Computed values

r2SCAN predicts that orthorhombic Fe₅Pd₆Pt in Immm, no. 71 has a net magnetization of 1.54 μB/atom.
r2SCAN gives monoclinic Mn₃CoP₄ in Pm, no. 6 a net magnetization of 0.00 μB/atom.